Computed values

Q: What does HSE06 + SOC give for the interface of InAlAs (In fraction 0.5625) with InGaAs (In fraction 0.5625) (substrate: InP(001))?
A: The CBO (In0.5625Ga0.4375As relative to In0.5625Al0.4375As) is -0.456 eV, the VBO (In0.5625Al0.4375As relative to In0.5625Ga0.4375As) is -0.236 eV, the theoretical band gap of In0.5625Al0.4375As is 1.29 eV and the theoretical band gap of In0.5625Ga0.4375As is 0.601 eV.

Q: What does r2SCAN+rVV10 give for NdMg2(100) on top of WC(10-10)?
A: The work of separation is 3.25 J m-2, the minimum atom–atom distance between film and substrate is 2.27 Å and the work function difference (NdMg2 minus WC) is -2.38 eV.

Q: What does r2SCAN+rVV10 with HSE06 band edges give for an AgInS2(101)/TiO2(110) [P4_2/mnm] heterostructure?
A: The VBO (AgInS2 relative to TiO2) is 2.31 eV and the CBO (AgInS2 relative to TiO2) is 0.391 eV.

Q: What does r2SCAN+rVV10 give for AlB2-type YSi2(10-10) on top of CaCl2(010), lattice match 2?
A: The minimum atom–atom distance between film and substrate is 2.82 Å and the interface dipole is -0.274 eV.

Task: estimate the r2SCAN+rVV10 result for Ni3S2(10-11) on top of Li2O(111) (remark: this method failed a lab check: work of separation).
Answer: work of separation 0.552 J m-2

Q: What does r2SCAN+rVV10 give for Ag(111) on top of GaSb(111)A (remark: this method failed a lab check: work of separation)?
A: The work of separation is 1.17 J m-2.

Task: estimate the r2SCAN+rVV10 with HSE06 band edges result for a ZrCoBi(110)/BaBiO3(111) heterostructure.
Answer: VBO (ZrCoBi relative to BaBiO3) 0.0222 eV and CBO (ZrCoBi relative to BaBiO3) 0.730 eV

Task: estimate the r2SCAN+rVV10 with HSE06 band edges result for a ZrSe3(001)/Gd2O3(110) heterostructure (remark: 4f levels left out).
Answer: VBO (ZrSe3 relative to Gd2O3) 0.363 eV and CBO (ZrSe3 relative to Gd2O3) -4.08 eV

Task: estimate the r2SCAN+rVV10 result for V2C(110) on top of Ge(110) (remark: this method failed a lab check: work of separation).
Answer: work of separation 4.48 J m-2

Q: What does r2SCAN+rVV10 with HSE06 band edges give for a Pb(111)/SrH2(001) stack, lattice match 4 (remark: this method failed a lab check: a barrier's change between two metals on one substrate)?
A: The E_c − E_F at the interface is 1.91 eV and the E_F − E_v at the interface is 2.30 eV.

Task: estimate the r2SCAN+rVV10 result for MgF2(101) on top of GeS(100).
Answer: work of separation 0.283 J m-2, minimum atom–atom distance between film and substrate 2.89 Å and interface dipole 0.0848 eV

Task: estimate the r2SCAN+rVV10 with HSE06 band edges result for a PbZrO3(001)/CaSe(100) heterostructure.
Answer: VBO (PbZrO3 relative to CaSe) -1.72 eV and CBO (PbZrO3 relative to CaSe) -1.03 eV

Task: estimate the r2SCAN+rVV10 result for ThIr5(10-10) on top of SrMg2As2(10-11).
Answer: minimum atom–atom distance between film and substrate 2.48 Å and interface dipole 0.983 eV

Q: What does r²SCAN give for olivine Mg2SiO4?
A: The total magnetic moment per atom is 0.0 μB per atom.

Q: What does r²SCAN give for AlSc4N3 [P6_3/mmc]?
A: The K_0 is 147 GPa.

Q: What does r2SCAN+rVV10 give for Sr3SiO5(101) on top of SrSe(100)?
A: The work of separation is 0.816 J m-2, the minimum atom–atom distance between film and substrate is 2.35 Å and the interface dipole is -0.277 eV.

Task: estimate the r2SCAN+rVV10 with HSE06 band edges result for a PtSe2(0001)/MgSe(100) stack (remark: this method failed a lab check: a barrier's change between two metals on one substrate).
Answer: E_c − E_F at the interface 1.70 eV and E_F − E_v at the interface 0.833 eV

Task: estimate the r2SCAN+rVV10 result for NaCl(100) on top of Sb2Se3(100).
Answer: work of separation 0.202 J m-2, minimum atom–atom distance between film and substrate 2.96 Å and interface dipole -0.148 eV

Task: estimate the r²SCAN result for a-SiO2/(Ag,Ba)O_x/a-HfO2 (Ag:Ba = 75:25 in the interlayer) (remark: a learned potential made the glass).
Answer: ΔVt -1.07 V, added thickness 2.20 Å and ΔE per cation vs. crystalline oxide -0.459 eV

Q: What does r2SCAN+rVV10 give for Fm-3m Al(100) on Pm-3n W(100)?
A: The work of separation is 4.44 J m-2, the minimum atom–atom distance between film and substrate is 2.46 Å and the work function difference (Al minus W) is -0.124 eV.

Task: estimate the r2SCAN+rVV10 with HSE06 band edges result for single-layer ZrNCl/Co(0001) (remark: this method failed a lab check: a barrier's change between two contacts, against spectra).
Answer: E_c − E_F at the interface 0.279 eV and E_F − E_v at the interface 2.60 eV

Task: estimate the r2SCAN+rVV10 result for NiSi(001) on top of Ca2Ga2O5(110) (remark: this method failed a lab check: work of separation).
Answer: work of separation 1.76 J m-2

Q: What does HSE06 + SOC give for the interface of GaAs with GaAsP (P fraction 0.375) (substrate: GaAs(110))?
A: The CBO (GaAs0.625P0.375 relative to GaAs) is 0.123 eV, the VBO (GaAs relative to GaAs0.625P0.375) is 0.121 eV, the theoretical band gap of GaAs is 1.30 eV and the theoretical band gap of GaAs0.625P0.375 is 1.55 eV.

Q: What does r2SCAN+rVV10 give for P-6m2 MoC(11-20) on R-3c AlF3(10-11) (remark: this method failed a lab check: work of separation)?
A: The work of separation is 0.942 J m-2.

Task: estimate the r2SCAN+rVV10 result for Pm-3m HoMg(100) on Fm-3m Pb(100), fit 4.
Answer: work of separation 2.21 J m-2, minimum atom–atom distance between film and substrate 3.09 Å and work function difference (HoMg minus Pb) -0.814 eV

Task: estimate the r2SCAN+rVV10 result for TmTl(111) on top of Cu(111).
Answer: work of separation 2.32 J m-2, minimum atom–atom distance between film and substrate 2.62 Å and work function difference (TmTl minus Cu) -0.699 eV

Task: estimate the r2SCAN+rVV10 with HSE06 band edges result for a ScAl3(100)/BP(100) stack (remark: this method failed a lab check: a barrier's change between two metals on one substrate).
Answer: E_c − E_F at the interface 1.27 eV and E_F − E_v at the interface 0.683 eV

Task: estimate the r2SCAN+rVV10 result for Pnma Co2Si(101) on Ia-3 Y2O3(110) (remark: this method failed a lab check: work of separation).
Answer: work of separation 1.71 J m-2

Task: estimate the r²SCAN result for Y7Rh3 [P63mc].
Answer: K_0 62 GPa

Q: What does r²SCAN give for an IrTl electrode on amorphous Al2O3 (remark: a learned potential made the glass)?
A: The work function of the separated electrode is 3.61 eV and the W_sep (unrelaxed) is 0.354 J m-2.

Q: What does r2SCAN+rVV10 with HSE06 band edges give for a hexagonal Co(0001)/InN(0001)A stack (remark: this method failed a lab check: a barrier's change between two metals on one substrate)?
A: The E_c − E_F at the interface is -0.238 eV and the E_F − E_v at the interface is 0.922 eV.

Q: What does r2SCAN+rVV10 give for V3Sn(110) on top of MgB2(10-10), lattice match 4?
A: The work of separation is 6.06 J m-2, the minimum atom–atom distance between film and substrate is 2.02 Å and the work function difference (V3Sn minus MgB2) is -0.894 eV.